ωB97M-V without VV10//ωB97X-D3(BJ) predicts that gaseous SiF2(NH2)2 (name: diaminodifluorosilane) has an electric dipole moment of 2.46 D.